Cr3 Ga1 Te8 in P3̄m1 / r2SCAN+rVV10 / V/N 26.3 Å³ per atom
C1 S3 Tl2 in C2/c / r2SCAN+rVV10 / bulk modulus K 20 GPa
Ba1 F6 Ge1 in R3̄ / r2SCAN+rVV10 / bulk modulus K 52 GPa
C15 HfW₂ in Fd3̄m, substrate: Cu(111) / r2SCAN / misfit strain for the best simple lattice match to Cu(111) 5.7 % / lattice mismatch strain on Cu(111) (best symmetry-preserving match) 5.7 % / misfit strain for the best simple symmetry-preserving match to Cu(111) 5.7 % / area of the smallest cell lattice-matched to copper (111) to within 2% 72 Å²
Cu1 O6 Sr4 in C2/c, element: O / r2SCAN / energy to create one oxygen vacancy on a crystal facet 0.93 eV
As1 Ga1 O4 in P2/c / HSE06 / theoretical minimum vertical gap between the valence and conduction bands 5.41 eV
B4 Ca1 Re1 in Pbam / r2SCAN / V/N 10.3 Å³ per atom
K2Sc4S5 in P-3m1 / r2SCAN+rVV10 / net spin moment 0.00 Bohr magnetons per atom
Ba29 Mo1 O32 in Cmmm / r2SCAN / bulk modulus K 70 GPa
Bi2 Mg1 Te4 in Fd3̄m / HSE06 with spin-orbit coupling / offset of the lowest direct bandgap above the fundamental bandgap (HSE06 hybrid functional with spin–orbit interaction) 0.24 eV / decrease in the HSE06 bandgap on including SOC 0.54 eV
Cl14 Mg1 Mo6 in R3̄ / r2SCAN+rVV10 / E_form -1.35 eV atom⁻¹
Ba1 O24 Sn7 Ti8 in R3 / r2SCAN / net spin moment 0.00 Bohr magnetons per atom